CsLiMg3Bi2Se [#39], (100)-oriented surface; r2SCAN+rVV10 (remark: may be polar); surface energy 0.57 J/m2
AlSi8As [R3m]; r2SCAN+rVV10; shear modulus 62 GPa; Young's modulus 151 GPa
NaO2 [#15]; HSE06+D3; formation energy -0.82 eV/atom; vs experiment: NaO2 (Fm-3m): formation enthalpy = -260.2 kJ/mol, or -0.8989 eV/atom (298 K)
sulvanite-type Cu3TaTe4; an optimally tuned hybrid with spin-orbit coupling; theoretical band gap 1.82 eV
AgMgHgAlO4 [#10]; r2SCAN; theoretical Kane energy of the transition across the least direct gap 0.87 eV
LiInSn2 [#123], (112)-oriented surface; r2SCAN; work function 3.98 eV
WAl4 [Im-3m]; a learned potential, on a structure that the potential relaxed and DFT didn't; volume by a learned potential, on a structure that it relaxed and DFT didn't 20.32 Å³ per atom; formation energy by a learned potential, on a structure that it relaxed and DFT didn't 0.031 eV per atom; energy above rivals by a learned potential, on a structure that it relaxed and DFT didn't 200 meV per atom
Ti4FeSb2 [#140]; r2SCAN; theoretical band gap 0.00 eV
La3Cu3BiSb3 [#5], (11-1)-oriented surface; r2SCAN; surface energy 1.03 J/m2
Nb2MoSb3Te4 [#121]; r2SCAN+rVV10; density 8.26 g/cm³; cohesive energy 4.10 eV/atom
Cu2Ag2Sn [#166], start: PBEsol; G₀W₀@PBEsol; lifetime of electrons at 2 eV by G0W0 from PBEsol 20.6 fs; inelastic mean free path of electrons at 2 eV by G0W0 from PBEsol 18.5 nm; lifetime of holes at 2 eV by G0W0 from PBEsol 26.9 fs; inelastic mean free path of holes at 2 eV by G0W0 from PBEsol 8.0 nm; inelastic mean free path of electrons at 5 eV by G0W0 from PBEsol 4.0 nm
Be6PdPtTe8 [Pmm2], temperature: 300; Boltzmann equation in r2SCAN+rVV10; mean lattice thermal conductivity at 300 K by the Boltzmann equation in r2SCAN 18.75 W/(m K); lattice thermal conductivity in r2SCAN with dispersion forces at 300 K in the worst direction 6.06 W/(m K); ratio of the lattice thermal conductivity in r2SCAN with dispersion forces at 300 K in the best direction to that in the worst 4.2; mean width of the phonons, as a share of their frequency, in r2SCAN with dispersion forces at 300 K 0.3 %; share of the lattice thermal conductivity that is tunnelling between modes at 300 K by the Boltzmann equation in r2SCAN 0.58 %
Ta2WCN2 [P3m1]; r2SCAN; shear modulus 259 GPa; Young's modulus 629 GPa
ScOs3C [#221]; r2SCAN, with independent particles; film's extinction coefficient k at 365 nm 3.92; film's refractive index n at 365 nm 4.54
NaDyS2 [#166]; r2SCAN+rVV10; volume 22.2 Å³/atom
YTc2 [#62]; r2SCAN; formation energy -0.14 eV/atom